Simulation summary

Within r²SCAN+rVV10 with HSE06 band edges, a F-for-S substitution (F_S) in 1T-HfS2 (remark: a further charge may be stable; this method missed its lab check) is found to have a most positive stable charge of 1 e and a lowest stable net charge of 0.00 e.

As on In's site in zinc-blende InSb (F-43m) was studied in hybrid DFT (HSE06) (remark: a charge may not be stable; a lower state may be missing; this method missed its lab check), where its most positive stable charge equals 2 e.